Formula & System & Method & Remark & Result \\
\hline
monoclinic (P21/c) HfO2 with Ti on 6.25% of the cation sites & clamped to the polar phase's (111) plane at +1% biaxial strain, in its own lowest orientation, one quasi-random Hf30Ti2O64 cell & r2SCAN+rVV10 & the monoclinic phase is strongly distorted & effective coordination number around Ti 5.3; mean bond length of titanium atoms 1.963 Å; effective coordination number around Hf 6.1; mean bond length of hafnium atoms 2.110 Å; effective coordination number around O 3.1; mean bond length of oxygen atoms 2.102 Å \\
amorphous SiO$_2$ surface at a coverage of 4.1 OH per nm² & N atom (in C12H34N4Zr; bonded to 2 C and Zr; one of 2 alike) of reacted Zr(NEtMe)4 (turned into C12H34N4Zr (with H2 from the slab, on O)), coverage 0.69 per nm² & PBEsol ΔSCF on r2SCAN+rVV10 geometries & its lab check passed, but had no case like this; one small patch, and a learned potential made the glass; the surface is metastable, as it has a lower form; other products may be lower & N 1s binding energy (referenced to the vacuum level of the adsorbate-free surface, calibrated to one measured line) 403.94 eV \\
CH$_3$CHOH* → CH$_3$COH* + H* on Rh(111) & - & RPBE//rev-vdW-DF2 & not checked against measurements & reaction energy with each species adsorbed separately -0.41 eV \\
pristine molybdenum (110) substrate & Cl atom (bonded to 3 Mo of the surface) of reacted MoO2Cl2 (split into ClMo (on Mo), 2 × O (on Mo) and Cl (on Mo)), coverage 0.89 per nm² & r2SCAN ΔSCF on r2SCAN+rVV10 geometries & not checked against measurements; other products may be lower & Cl 2p3/2 core-level shift (CLS) from Cl bound to Mo in gas-phase MoO$_2$Cl$_2$ after conversion to the vacuum scale by adding the adsorbate-free surface's work function -2.59 eV; Cl 2p3/2 BE shift, initial-state part (adsorbate-free surface WF added, reference: Cl bonded to Mo in gas-phase MoO$_2$Cl$_2$) 0.28 eV; Cl 2p3/2 core-level shift minus its initial-state part, both relative to Cl bonded to Mo in gas-phase MoO$_2$Cl$_2$ and with the adsorbate-free surface work function added -2.87 eV \\